Simulation summary

Q: What does r²SCAN+rVV10 give for tetragonal Zn2MnBa2As2O2 (I4/mmm)?
A: The E_form is -1.6 eV/atom.

Q: What does optPBE-vdW give for monoclinic GaInSe2Te (Cm) (-1.5% biaxial strain in the (001) plane) (remark: without LO-TO splitting)?
A: The ω_max(Γ) is 277 cm^-1.

Task: estimate the DFT-HSE06 result for tetragonal Ga2ZnMgSr (I-4m2) (at 2 GPa) (remark: without LO-TO splitting).
Answer: ω_max(Γ) 253 cm^-1

Task: estimate the DFT-r2SCAN result for hexagonal CdSc2 (P63/mmc).
Answer: ρ 4.923 g/cm^3, average nearest-neighbor distance ⟨dNN⟩ 2.977 Å, a 4.961 Å, cell length c 6.402 Å and average of the 11 shortest interatomic distances from the Cd site 3.153 Å

Task: estimate the DFT-PBEsol result for monoclinic MoNbSi4 (C2/m).
Answer: bulk elastic modulus 200 GPa

Task: estimate the evGW0@r²SCAN result for rhombohedral WLi3O3F3 (R3).
Answer: theoretical VBM–CBM gap 8.1 eV

Q: What does MACE-MPA-0 (machine-learned potential) give for rhombohedral Ca8BaP6 (R-3)?
A: The G_VRH is 22.81 GPa, the VRH-averaged elastic modulus E is 58.04 GPa, the single-crystal elastic constant C11 is 78.21 GPa, the single-crystal elastic constant C12 is 34.30 GPa, the single-crystal elastic constant C13 is 28.28 GPa and the single-crystal elastic constant C33 is 52.97 GPa.

Q: What does DFT-r2SCAN give for Li2ZnSc2Se4S (Cm)?
A: The effective mass of electrons is 2.37 m_e.

Q: What does HISS give for monoclinic Zn2Cd3Se3Te2 (Cm)?
A: The direction-averaged hole mass mh (harmonic mean) is 0.430 m_e.

Task: estimate the MS1 result for Ta3TiRh4 (I4/mmm).
Answer: density of electronic states g(E) within roughly 0.2 eV on either side of the Fermi level 0.838 states/eV per atom

Q: What does DFT-r2SCAN give for tetragonal Zn2AuZr3 (P4/mmm)?
A: The volume per atom is 19 Å^3/atom.

Task: estimate the r²SCAN+SOC result for orthorhombic InKS (Pnma).
Answer: theoretical VBM–CBM gap 0.0 eV

Q: What does DFT-PBEsol give for monoclinic copper germanium sulphide (+1% biaxial strain in the (010) plane)?
A: The lowest zone-center optical phonon frequency (negative if imaginary) is 67.58 cm^-1.

Task: estimate the DFT-PBEsol result for tetragonal CuAuCo2 (P4/mmm).
Answer: lowest zone-center optical phonon frequency (negative if imaginary) 111.1 cm^-1

Q: What does DFT-PBEsol give for orthorhombic In2AlGaNAs3 (Pmm2)?
A: The lowest zone-center optical phonon frequency (negative if imaginary) is 49.18 cm^-1.

Task: estimate the DFT-PBEsol result for tetragonal hafnium diantimonide (I4/mmm).
Answer: theoretical VBM–CBM gap 0.0 eV